Simulation summary

Cd4Sb2O9 [P-3c1], start: r²SCAN by GW (G₀W₀@r²SCAN) → theoretical band gap 2.5 eV